We ran r2SCAN on Hf at the Ta position (next to 7 Ge and 3 Si) in Ge5SiTa3 (C2) (on 1 of 9 sublattice sites) and found that its energy of substitution is -0.69 eV.
We ran PBEsol on Se at the As position in AlAsGa2P2 (P3m1) (on 1 of 4 sublattice sites) and found that its energy of substitution is 0.24 eV.